Computed values

BaMgSe2 (No. 63) by r2SCAN+rVV10 shifted to the HSE06 gap -> refractive index at 589 nm (along a) 2.33, refractive index at 589 nm (along b) 2.32, refractive index at 589 nm (along c) 2.29
Br6NbRb2 (No. 139) by r2SCAN+rVV10 shifted to the HSE06 gap -> refractive index at 589 nm (across c) 2.03, refractive index at 589 nm (along c) 2.15
Lu2W3O12 (C2/c) by r2SCAN shifted to the HSE06 gap -> refractive index at 589 nm (along b) 2.07, refractive index at 589 nm (at 34° from a) 2.11, refractive index at 589 nm (at 54° from c) 2.15
RbCaNdCl6 (P-31c) by r2SCAN+rVV10 shifted to the HSE06 gap -> refractive index at 589 nm (across c) 1.66, refractive index at 589 nm (along c) 1.64
O7Si2SrTi (No. 63) by r2SCAN shifted to the HSE06 gap -> refractive index at 589 nm (along a) 1.73, refractive index at 589 nm (along b) 1.82, refractive index at 589 nm (along c) 1.71
C4H7BF2N2O2 (P21/c) by r2SCAN+rVV10 shifted to the HSE06 gap -> refractive index at 589 nm (along b) 1.49, refractive index at 589 nm (at 3° from a) 1.56, refractive index at 589 nm (nearly perpendicular to the ab plane) 1.92
potassium bismuth double tungstate (No. 15) by r2SCAN shifted to the HSE06 gap with spin–orbit coupling -> refractive index at 589 nm (nearly perpendicular to the ab plane) 2.29, refractive index at 589 nm (at 4° from a) 2.30, refractive index at 589 nm (along b) 2.38
BrCrI2 (No. 12) by r2SCAN+U+rVV10 shifted to the HSE06 gap -> refractive index at 589 nm (at 41° from c) 2.58, refractive index at 589 nm (along b) 2.85, refractive index at 589 nm (at 23° from a) 3.03
indium antimonate (No. 109) by r2SCAN shifted to the HSE06 gap -> refractive index at 589 nm (across c) 2.01, refractive index at 589 nm (along c) 2.07
Ag2HgSeBr2 (Cmc21) by r2SCAN+rVV10 shifted to the HSE06 gap -> refractive index at 589 nm (along a) 2.46, refractive index at 589 nm (along b) 2.53, refractive index at 589 nm (along c) 2.50
Ag3NbBr2Cl6 (C2/m) by r2SCAN+rVV10 shifted to the HSE06 gap -> refractive index at 589 nm (perpendicular to the bc plane) 2.44, refractive index at 589 nm (along b) 2.39, refractive index at 589 nm (along c) 2.60
sodium tetratitanate (No. 12) by r2SCAN shifted to the HSE06 gap -> refractive index at 589 nm (along b) 2.05, refractive index at 589 nm (at 38° from a) 2.06, refractive index at 589 nm (at 21° from c) 2.14